CsRb5Au2Br4 (C2/m), -1.5% biaxial strain in the (001) plane; evGW@r²SCAN; calculated E_g: 6.02 eV
ZrNb4 (C2/m); PET-OMat-S (machine-learned potential); compression modulus: 139 GPa
BaSr5S2Se4 (C2/m); HISS; calculated E_g: 3.40 eV
Mg2SnTe2Se2 (P2), at 6 GPa; PET-OMat-S (machine-learned potential); lowest optical phonon frequency at Γ (imaginary shown as negative): 38.94 cm⁻¹
CaYPt2 (C2); BEEF-vdW; atomic volume: 23.1 A^3/atom
FeMn3B2 (Fmm2), +2% biaxial strain in the (001) plane; rMS-RPBEl; calculated E_g: 0.00 eV
C2F6S (P21/m); r²SCAN+D3(BJ); atomic volume: 13.5 A^3/atom
Ta4Nb2Mo (Cmmm); TM; D(E) averaged from about 0.4 eV below to about 0.4 eV above E_F: 0.947 states/eV per atom; mixing energy relative to Ta4Nb3 and Ta4Mo3 in the P6/mmm structure: -6.089 meV atom⁻¹
NbCoSi (F-43m); r2SCAN; a: 5.595 Å; crystallographic density D_x: 6.822 g/cm³; average nearest-neighbor distance ⟨d_NN⟩: 2.423 Å
Ca2NiPtGa (Imm2); r²SCAN+rVV10; D(E) averaged from about 0.2 eV below to about 0.2 eV above E_F: 0.464 states/eV per atom
ScMoN3 (Ama2), +3% biaxial strain in the (100) plane; HSE06; calculated min. direct gap: 2.292 eV; E(ε) − E(0): 13.46 meV atom⁻¹; average of the two in-plane principal stresses (tension taken as positive): 4.979 GPa
Mg4SSe2Te (R3m); r2SCAN; direction-averaged hole mass m_h (harmonic mean): 0.516 m_e
chalcopyrite CuBS2, +1.5% uniaxial strain along [001]; PBEsol; avg. transverse strain ε_T: -0.495 %
ZrMnPt (P4/nmm); r²SCAN+SOC (remark: not the ground state); D(E) averaged from about 0.2 eV below to about 0.2 eV above E_F: 0.582 states/eV per atom; maximum spin magnetic moment on a single atom: 4.125 Bohr magnetons; maximum magnitude of the site-projected orbital moment: 0.037 Bohr magnetons
MgCu2SnTe4 (I-42m); PET-OMat-S (machine-learned potential); lowest optical phonon frequency at Γ (imaginary shown as negative): 43.21 cm⁻¹
β-MoB (Cmcm); r²SCAN+SOC; calculated E_g: 0.00 eV [observed: band gap 0 eV (β, metallic, no gap)]